Computed values

| compound | system | functional | remark | result |
|---|---|---|---|---|
| slab model of the tetragonal ZrO2 (112) surface (P42/nmc, free-standing, 8 cation layers) | 3.6 × 3.6 × 5.2 Å cell setting, each surface with 1 × (2 N in place of 3 O) per 37 Å² cell | one-shot HSE06 on r2SCAN+rVV10 orbitals and geometries | not checked against measurements; it may have no barrier to the lower form; only metastable; the k-mesh can miss a band edge | electron affinity (from the bulk band edge, face with the higher vacuum level) 1.05 eV; electron affinity (from the bulk band edge, face with the lower vacuum level) 0.87 eV |
| m-HfO2 (111) slab in vacuum (P21/c, 2 cation layers) | 49 Å² surface cell, 4 × (one O swapped for 2 F) on each of the top and bottom faces | r2SCAN+rVV10 | not checked against measurements; it may have no barrier to the lower form; only metastable; the k-mesh can miss a band edge | electron affinity (from the bulk band edge, mean of both faces) 5.59 eV |
| m-Hf0.5Zr0.5O2 (-111) slab in vacuum (P21/c, 5 cation layers) | alternating Hf and Zr planes, 4 H2O adsorbed per 44 Å² cell on each surface | one-shot HSE06 on r2SCAN+rVV10 orbitals and geometries | not checked against measurements; some molecules are loosely bound and turn easily; sensitive to the arrangement of H; the k-mesh can miss a band edge | electron affinity (from the bulk band edge, face with the higher vacuum level) 0.86 eV; electron affinity (from the bulk band edge, face with the lower vacuum level) 0.83 eV |